{"compound": "monoclinic ZrO2", "space_group": "P21/c", "system": "Se on O's site, charge +1, spin 1/2, on the O site with 3 Zr at a mean 2.09 Å, about C1 symmetry", "method": "HSE", "remark": "this charge is never the stable one", "net spin on all the O atoms [electrons]": 0.42, "net spin on all the Se atoms [electrons]": 0.54, "net spin on all the Zr atoms [electrons]": 0.04}